Computed values

We ran DFT (r2SCAN) on a (100)-cut slab of CaIr2ScTa (ca. 9 Å thick, outermost iridium exchanged for rhodium) (remark: doubtful) and found that its E_vac − EF is 3.42 eV.
We ran hybrid DFT (HSE06) on a (100)-cut slab of AlCaSiZn2 (~12 Å thick ({100} of the parent tetragonal lattice), outermost Ca replaced by Li) and found that its E_vac − EF is 4.34 eV.
We ran optB88-vdW on the (100) tetragonal Al5Pd2Zr surface [No. 139] (film 8.2 angstroms in thickness) and found that its E_vac − EF is 4.37 eV.
We ran DFT-PBEsol on the (11-20) hexagonal AgAu3 surface [No. 187] (film 4.3 angstroms in thickness) (remark: doubtful) and found that its E_vac − EF is 5.16 eV.
We ran GAM on the (001) surface of Rb2VSe5 [C2] (14.8 Å film) (remark: not the ground state) and found that its E_vac − EF is 3.85 eV.
When the (11-20) surface of NaRhSe2 [R-3m] (3.8 Å film) is calculated with TM, the E_vac − EF is 4.19 eV.
We ran hybrid DFT (HSE06) on the (10-11) surface of IrCo [R-3m] (4.5 Å film) (remark: doubtful: the cells may be in different spin or electronic states, so their differences needn't come from the stated change) and found that its E_vac − EF is 5.06 eV.
We ran hybrid DFT (HSE06) on the (11-20) hexagonal AsHfSbZr surface [No. 187] (film 9.7 angstroms in thickness) and found that its E_vac − EF is 3.98 eV.
We ran DFT (r2SCAN) on a (010)-cut slab of Ag2In5Sr (film thickness ~12 Å, plane indexed on the ordered lattice, Ga replacing the outermost In atoms) and found that its E_vac − EF is 4.13 eV.
We ran hybrid DFT (HSE06) on the (010) surface of LaCo2Zn5 [Immm] (7.2 Å film) and found that its E_vac − EF is 3.91 eV.
We ran hybrid DFT (HSE06) on the (11-20) rhombohedral B3V surface [No. 166] (film 4.4 angstroms in thickness) and found that its E_vac − EF is 4.84 eV.
We ran DFT (r2SCAN) on the (010) surface of La3RuTe [C2/m] (8.6 Å film) and found that its E_vac − EF is 2.87 eV.
We ran DFT (r2SCAN) on the (101) tetragonal Ni2Si2Sr surface [No. 139] (film 7.5 angstroms in thickness) and found that its E_vac − EF is 4.19 eV.
We ran DFT-PBEsol on Cl substituting for S (next to 1 Hf and 2 V) in a sheet of Hf2VS4Te2 (1 in 12) and found that its E_vac − EF is 5.16 eV.
When the (100) tetragonal Cu4YZn2 surface [No. 139] (film 15.9 angstroms in thickness) is calculated with N12, the E_vac − EF is 3.81 eV.
We ran hybrid DFT (HSE06) on the (001) orthorhombic Rh2Ta surface [No. 62] (film 12.3 angstroms in thickness) and found that its E_vac − EF is 4.28 eV.
When the (100) tetragonal As4PSn5 surface [No. 139] (film 8.0 angstroms in thickness) is calculated with HISS, the E_vac − EF is 5.08 eV.
We ran DFT (r2SCAN) on the (11-20) rhombohedral AuBiSn2 surface [No. 166] (film 4.2 angstroms in thickness) and found that its E_vac − EF is 4.45 eV.
When the (110) surface of Hf2VPt [P4/mmm] (9.2 Å film) is calculated with BLYP (remark: doubtful), the E_vac − EF is 3.26 eV.
We ran DFT-PBEsol on a sheet of VPtSe3Te (remark: doubtful) and found that its E_vac − EF is 4.80 eV.
When the (100) surface of PrCu9Cd2 [P4/mbm] (8.3 Å film) is calculated with DFT-PBEsol, the E_vac − EF is 4.50 eV.
We ran DFT-PBEsol on the (110) surface of IrNi4Zn5 [P4/mmm] (6.2 Å film) and found that its E_vac − EF is 4.94 eV.
We ran DFT (LDA) on the (11-20) hexagonal Ag2AuPt surface [No. 187] (film 5.6 angstroms in thickness) and found that its E_vac − EF is 4.72 eV.
When the (100) surface of Co2Pd2Ni5 [C2/m] (20.5 Å film) is calculated with hybrid DFT (HSE06), the E_vac − EF is 4.13 eV.
When the (100) monoclinic AuLa4Ru surface [No. 15] (film 8.3 angstroms in thickness) is calculated with hybrid DFT (HSE06), the E_vac − EF is 2.52 eV.
We ran DFT-PBEsol on the (100) tetragonal CuGa2Hf2 surface [No. 127] (film 6.3 angstroms in thickness) and found that its E_vac − EF is 3.88 eV.
We ran DFT-PBEsol on the (100) tetragonal GaGePt2Y surface [No. 129] (film 6.2 angstroms in thickness) and found that its E_vac − EF is 4.14 eV.
We ran DFT-PBEsol on a (010)-cut slab of Co6HfZn5 (~12 Å slab cut parallel to {110} of the cubic parent structure, with In occupying the outermost Zn sites) and found that its E_vac − EF is 4.50 eV.
When the (10-10) rhombohedral AgCuNiSn surface [No. 166] (film 3.8 angstroms in thickness) is calculated with HISS, the E_vac − EF is 3.99 eV.
We ran DFT-PBEsol on the (110) tetragonal BaIn2Y surface [No. 123] (film 11.0 angstroms in thickness) and found that its E_vac − EF is 3.07 eV.
When the (100) surface of SrAg3Ga2 [C2/m] (14.8 Å film) is calculated with DFT (r2SCAN), the E_vac − EF is 3.32 eV.
When the (010) orthorhombic Au2GaSn2 surface [No. 36] (film 13.0 angstroms in thickness) is calculated with DFT (r2SCAN), the E_vac − EF is 4.24 eV.